Calculated properties

a free-standing (001) film of 12 cation layers cut from polar orthorhombic (Pca21) HfO2, polar axis c, with 1 × (OH⁻ added on the positive face and H⁺ added on the negative face) per 26 Å² cell / r²SCAN+rVV10 (remark: not checked against measurements) / cation layer 1–2 spacing change vs. bulk (layer 1 at the positive polar face): -4.0 % / cation layer 2–3 spacing change vs. bulk (layer 1 at the positive polar face): -0.6 % / cation layer 3–4 spacing change vs. bulk (layer 1 at the positive polar face): -0.5 % / cation layer 4–5 spacing change vs. bulk (layer 1 at the positive polar face): -0.3 % / cation layer 5–6 spacing change vs. bulk (layer 1 at the positive polar face): -0.3 % / cation layer 6–7 spacing change vs. bulk (layer 1 at the positive polar face): -0.3 %
TiO2 (structure type: anatase), (101) epitaxial film at a biaxial misfit strain of -2%, C2/m phase / r²SCAN+rVV10 (remark: not checked against measurements) / fraction of O character at the top of the valence band: 0.97 / Ti contribution to the conduction band minimum: 0.98
O-deficient site (V_O) with 2 H added, close to the a-SiO2/a-InGaZnO4 interface, a-SiO2 side of interface 1, d = 1.6 Å / HSE06 (remark: one site in one model; a metastable level; includes a wider rearrangement of the stack; this method missed its lab check) / thermodynamic charge-state transition energy (+1/0) measured from the valence band top of amorphous InGaZnO4: 0.11 eV
rock-salt MgO, carbon incorporated on the oxygen sublattice, 1×10^20 uncharged defects per cm³, each with 2 unpaired electrons / PBEsol (partly with r²SCAN force constants) + T-matrix and Boltzmann transport (remark: the same calculation in r2SCAN missed its lab check; leaves out scattering by the defect's spin or reorientation; the change in the bonds probably reaches beyond the atoms calculated) / ⟨τ_ph-def⁻¹⟩ at 2 THz (mass difference only): 0.0024 ns⁻¹ / ⟨τ_ph-def⁻¹⟩ at 3 THz (mass difference only): 0.011 ns⁻¹ / ⟨τ_ph-def⁻¹⟩ at 4 THz (mass difference only): 0.034 ns⁻¹ / ⟨τ_ph-def⁻¹⟩ at 6 THz (mass difference only): 0.14 ns⁻¹ / ⟨τ_ph-def⁻¹⟩ at 8 THz (mass difference only): 0.20 ns⁻¹ / ⟨τ_ph-def⁻¹⟩ at 12 THz (mass difference only): 9.5 ns⁻¹
interfacial Sc in the Al(111)/Ti-TiN(111) coincidence interface (Ti-terminated TiN), one solute per 0.90 nm² of interface, lattice-matched at 13:12 surface cells with a 16.1° twist, mismatch strain of -1.7% and -1.7% taken up by TiN / RPBE (remark: not checked against measurements; an idealized interface, with no sites tried inside the TiN) / ΔE_seg for the most stable segregation site, bulk Al substitutional reference (negative = attractive): -0.27 eV
gas-phase negative ion formation via e⁻ + SnBr4 → SnBr3 + Br⁻ / CCSD(T)//ωB97X-D3(BJ) (remark: not checked against measurements) / 0 K thermochemical threshold energy: -0.29 eV
NbCl5 on 2×1-reconstructed Si0.5Ge0.5(100) with both atoms of each dimer capped by one H, not dissociated, surface concentration 0.82E14 cm-2 / r²SCAN+rVV10 (remark: one random arrangement of the alloy) / shortest bond from adsorbate Nb to surface H: 2.01 angstrom / maximum adsorption-induced Nb–Cl bond length change: 0.062 angstrom
isolated Ne⁰–Pt⁰ atom pair, pair potential normalized to the Coulomb repulsion of the bare nuclei, lowest electronic state obtained / scalar-relativistic r²SCAN (remark: not checked against measurements; lacks spin-orbit coupling, which matters here) / screening function χ at an internuclear separation of 0.9 Å: 0.0111 / screening function χ at an internuclear separation of 1 Å: 0.00768 / screening function χ at an internuclear separation of 1.1 Å: 0.00523 / screening function χ at an internuclear separation of 1.2 Å: 0.00349 / screening function χ at an internuclear separation of 1.3 Å: 0.00230 / screening function χ at an internuclear separation of 1.4 Å: 0.00150
the gas-phase dissociative electron attachment e⁻ + ZnH(NHtBu) → ZnH⁻ + NHtBu / r²SCAN-D4//ωB97X-D3(BJ) (remark: not checked against measurements) / 0 K thermochemical threshold energy: 2.43 eV
sublimation 1/2 Zn2(C6H10NS2)4(s) → ZnC12H20N2S4(g) (C6H10NS2 has SMILES S=C([S-])N1CCCCC1), crystalline molecular solid, P-1 symmetry, primitive-cell Z = 1 / r²SCAN+rVV10//rev-vdW-DF2 (remark: the same calculation in rev-vdW-DF2 missed its lab check on differences between like compounds) / static sublimation energy without vibrational contributions: 174.5 kJ/mol / molar enthalpy of sublimation at T = 298 K, taken as the electronic sublimation energy minus 2RT: 169.5 kJ/mol
bixbyite In2O3 in Ia-3 / r²SCAN + Boltzmann transport (3- and 4-phonon scattering) (remark: not checked against measurements) / lattice thermal conductivity κ_pure at 300 K (no phonon-isotope scattering): 13.4 W/m·K
amorphous In-Ga oxide (In:Ga = 1:1), In atom (neighbours O at 2.09, 2.10, 2.11, 2.28 and 2.36 Å; nearest metal Ga at 2.81 Å; 2.66 Å from the defect) at interstitial H (charge +1; as a hydroxyl; nearest metals In at 2.7 Å, In at 2.7 Å, Ga at 2.8 Å, In at 2.8 Å and In at 2.9 Å) / r²SCAN ΔSCF (remark: not checked against measurements; a learned potential made the glass; includes a lasting rearrangement of the glass; without the cell's charged background, about 0.2 eV higher per unit of positive charge) / In 3d core-level binding energy shift relative to the In average in the defect-free film: 0.41 eV
amorphous Ta2O5 with 4.7 OH/nm², full inhibitor layer of butanethiol (bound by BuSH + OH* → C4H9S* + H2O), 1.27 nm² slab cell, inhibitor loading 3.1 molecules/nm² / r²SCAN+rVV10 (remark: one patch of a glass that a learned potential made; the full layer is unfavourable at 200 °C and 100 Pa; the slab has a lower form) / average S-Ta bond length to the surface: 2.51 angstrom / mean fragment charge (Bader) for the largest adsorbed piece of a molecule: -0.47 e / change in the surface-normal dipole moment per cell compared with the uninhibited surface, positive if its positive end is on the vacuum side: -0.20 e Å
an extra Mo atom in hydrogenated amorphous carbon (a-C:H) with 36% H, charge +1, mean over cells' lowest sites / r²SCAN (remark: this method missed its lab check; the glass is a bond-switching model) / d_min(Mo–X), X = any neighbouring atom: 2.06 angstrom
Br in place of one Ti atom 4.2 Å below the Si-terminated C49-TiSi2(021) surface, axes a < c < b, Br relaxes off the site / BEEF-vdW on rescaled rev-vdW-DF2 geometries (remark: the same calculation in rev-vdW-DF2 missed its lab check on pure metals; the real surface would probably be partly covered by its own adatoms; reference state: metastable, as a structure with a displaced host atom lies over 1 eV lower) / energy change on moving the impurity to this site from an equivalent site 4.5 Å below the surface: 0.12 eV
isolated In⁰–Xe⁰ atom pair, lowest state identified, atoms colliding head-on, vs. initial relative kinetic energy / scalar-relativistic LDA (remark: not checked against measurements) / minimum internuclear distance at a collision energy of 1 eV: 2.516 angstrom / minimum internuclear distance at a collision energy of 3 eV: 2.248 angstrom / minimum internuclear distance at a collision energy of 10 eV: 1.913 angstrom / minimum internuclear distance at a collision energy of 30 eV: 1.597 angstrom / minimum internuclear distance at a collision energy of 100 eV: 1.266 angstrom / minimum internuclear distance at a collision energy of 300 eV: 1.003 angstrom